Calculated properties

Crystal & Space group & Functional & Result \\
\hline
Ca2Mg3Pt2 & C2/m & DFT (r2SCAN) & interband ε2 (3 eV) 6.1; interband ε2 (5 eV) 4.1 \\
Y2Rh3CuSi4 & P-4m2 & DFT (r2SCAN) & interband ε2 (0.5 eV) 99; interband ε2 (0.75 eV) 63; interband ε2 (1 eV) 37; interband ε2 (1.25 eV) 23; interband ε2 (1.5 eV) 17; interband ε2 (2 eV) 9.9 \\
LaCu4Zn & F-43m & DFT (r2SCAN) & interband ε2 (0.5 eV) 33; interband ε2 (0.75 eV) 36; interband ε2 (1 eV) 33; interband ε2 (1.25 eV) 33; interband ε2 (1.5 eV) 27; interband ε2 (2 eV) 28 \\
AlCu$_{5}$ & C2/m & DFT (r2SCAN) & interband ε2 (0.5 eV) 64; interband ε2 (0.75 eV) 17; interband ε2 (1 eV) 7.0; interband ε2 (1.25 eV) 3.9; interband ε2 (1.5 eV) 2.8; interband ε2 (2 eV) 2.5 \\
Ba2Sr2Pt3 & C2/m & DFT (r2SCAN) & interband ε2 (0.5 eV) 36; interband ε2 (0.75 eV) 28; interband ε2 (1 eV) 20; interband ε2 (1.25 eV) 13; interband ε2 (1.5 eV) 11; interband ε2 (2 eV) 8.4 \\
Hf4Ir2Cu3 & P-3m1 & DFT (r2SCAN) & interband ε2 (0.5 eV) 69; interband ε2 (0.75 eV) 53; interband ε2 (1 eV) 40; interband ε2 (1.25 eV) 33; interband ε2 (1.5 eV) 29; interband ε2 (2 eV) 18 \\
L12 Al$_{3}$U & - & DFT (r2SCAN) & interband ε2 (3 eV) 14; interband ε2 (5 eV) 9.4 \\
Cu$_{4}$Ga$_{3}$SnY$_{2}$ & P$\bar{4}$m2 & DFT (r2SCAN) & interband ε2 (0.5 eV) 61; interband ε2 (0.75 eV) 36; interband ε2 (1 eV) 25; interband ε2 (1.25 eV) 20; interband ε2 (1.5 eV) 18; interband ε2 (2 eV) 13 \\
AgAu$_{2}$Pd & P4/mmm & DFT (r2SCAN) & interband ε2 (0.5 eV) 18; interband ε2 (0.75 eV) 16; interband ε2 (1 eV) 14; interband ε2 (1.25 eV) 15; interband ε2 (1.5 eV) 17; interband ε2 (2 eV) 12 \\
CaPdSn & Pnma & DFT (r2SCAN) & interband ε2 (3 eV) 11; interband ε2 (5 eV) 6.0 \\
AuPt$_{2}$Y$_{2}$ & P4/mbm & DFT (r2SCAN) & interband ε2 (3 eV) 13; interband ε2 (5 eV) 7.7 \\
neodymium rhodium silicide (NdRh3Si2) & #74 & DFT (r2SCAN) & interband ε2 (0.5 eV) 25; interband ε2 (0.75 eV) 48; interband ε2 (1 eV) 35; interband ε2 (1.25 eV) 26; interband ε2 (1.5 eV) 28; interband ε2 (2 eV) 23 \\
GaLa$_{2}$Ni & P2$_{1}$/m & DFT (r2SCAN) & interband ε2 (0.5 eV) 56; interband ε2 (0.75 eV) 52; interband ε2 (1 eV) 41; interband ε2 (1.25 eV) 34; interband ε2 (1.5 eV) 27; interband ε2 (2 eV) 17 \\
B$_{7}$CoZr$_{3}$ & Cmcm & DFT (r2SCAN) & interband ε2 (0.5 eV) 61; interband ε2 (0.75 eV) 42; interband ε2 (1 eV) 29; interband ε2 (1.25 eV) 24; interband ε2 (1.5 eV) 20; interband ε2 (2 eV) 19 \\
Mg$_{4}$Pd$_{15}$Sc & P4/mmm & DFT (r2SCAN) & interband ε2 (0.5 eV) 67; interband ε2 (0.75 eV) 40; interband ε2 (1 eV) 24; interband ε2 (1.25 eV) 17; interband ε2 (1.5 eV) 17; interband ε2 (2 eV) 18 \\
AgIn$_{3}$ & Pm$\bar{3}$m & DFT (r2SCAN) & interband ε2 (3 eV) 5.9; interband ε2 (5 eV) 2.2 \\
CuNi$_{4}$Pt$_{4}$ & I4/mmm & DFT (r2SCAN) & interband ε2 (3 eV) 12; interband ε2 (5 eV) 5.1 \\
Au$_{2}$CuHf & Pmmn & DFT (r2SCAN) & interband ε2 (0.5 eV) 66; interband ε2 (0.75 eV) 34; interband ε2 (1 eV) 24; interband ε2 (1.25 eV) 25; interband ε2 (1.5 eV) 19; interband ε2 (2 eV) 15 \\
Al$_{3}$Ca$_{2}$GePt$_{4}$ & P$\bar{4}$m2 & DFT (r2SCAN) & interband ε2 (3 eV) 7.0; interband ε2 (5 eV) 6.0 \\
PtSbSe & P2$_{1}$3 & DFT (r2SCAN) & interband ε2 (3 eV) 15; interband ε2 (5 eV) 9.3 \\
In$_{4}$Mg$_{2}$Zr & I4/mmm & DFT (r2SCAN) & interband ε2 (0.5 eV) 16; interband ε2 (0.75 eV) 13; interband ε2 (1 eV) 21; interband ε2 (1.25 eV) 29; interband ε2 (1.5 eV) 31; interband ε2 (2 eV) 31 \\
Au$_{2}$Pt & I4/mmm & DFT (r2SCAN) & interband ε2 (0.5 eV) 19; interband ε2 (0.75 eV) 17; interband ε2 (1 eV) 24; interband ε2 (1.25 eV) 24; interband ε2 (1.5 eV) 22; interband ε2 (2 eV) 17 \\
MgSc$_{2}$Ti & P4/mmm & DFT (r2SCAN) & interband ε2 (0.5 eV) 69; interband ε2 (0.75 eV) 50; interband ε2 (1 eV) 37; interband ε2 (1.25 eV) 32; interband ε2 (1.5 eV) 24; interband ε2 (2 eV) 19 \\
CaLaMgZn & P4mm & DFT (r2SCAN) & interband ε2 (3 eV) 6.2; interband ε2 (5 eV) 3.3 \\
OSbSc$_{4}$Sn & Cmcm & DFT (r2SCAN) & interband ε2 (0.5 eV) 55; interband ε2 (0.75 eV) 26; interband ε2 (1 eV) 13; interband ε2 (1.25 eV) 13; interband ε2 (1.5 eV) 12; interband ε2 (2 eV) 11 \\
Ni$_{5}$Pu & P6/mmm & DFT (r2SCAN) & interband ε2 (0.5 eV) 87; interband ε2 (0.75 eV) 55; interband ε2 (1 eV) 57; interband ε2 (1.25 eV) 42; interband ε2 (1.5 eV) 30; interband ε2 (2 eV) 28 \\
Ge$_{2}$La$_{6}$SSe$_{3}$ & C2/m & r²SCAN+rVV10 & interband ε2 (0.5 eV) 3.9; interband ε2 (0.75 eV) 2.7; interband ε2 (1 eV) 3.6; interband ε2 (1.25 eV) 7.6; interband ε2 (1.5 eV) 8.4; interband ε2 (2 eV) 6.6 \\
CHfSbZr & P$\bar{3}$m1 & DFT (r2SCAN) & interband ε2 (3 eV) 12; interband ε2 (5 eV) 12 \\
CaIn$_{2}$LaPd$_{4}$ & P$\bar{6}$m2 & DFT (r2SCAN) & interband ε2 (0.5 eV) 85; interband ε2 (0.75 eV) 35; interband ε2 (1 eV) 17; interband ε2 (1.25 eV) 12; interband ε2 (1.5 eV) 12; interband ε2 (2 eV) 8.0 \\
Ge$_{3}$NZr$_{5}$ & P6$_{3}$/mcm & DFT (r2SCAN) & interband ε2 (0.5 eV) 39; interband ε2 (0.75 eV) 32; interband ε2 (1 eV) 25; interband ε2 (1.25 eV) 19; interband ε2 (1.5 eV) 16; interband ε2 (2 eV) 19 \\
ScCo2NiB & P4/mmm & DFT (r2SCAN) & interband ε2 (0.5 eV) 36; interband ε2 (0.75 eV) 33; interband ε2 (1 eV) 26; interband ε2 (1.25 eV) 25; interband ε2 (1.5 eV) 30; interband ε2 (2 eV) 23 \\
Al$_{4}$La$_{2}$Pt$_{3}$Ru & P$\bar{4}$m2 & DFT (r2SCAN) & interband ε2 (3 eV) 8.4; interband ε2 (5 eV) 6.5 \\